Simulation summary

Crystal & Functional & Remark & r(W···I) of the scissile bond in the transition structure [Å] & Rigid-slab imaginary frequency at the first-order saddle point, given as a positive number [cm-1] & Total net Bader charge of the adsorbed species in the TS geometry [e] \\
\hline
the reaction WI2* → WI* + I* on W(110) & rev-vdW-DF2 & the barrier may be too low, as DFT didn't follow the whole path & 4.18 & 38 & -0.91 \\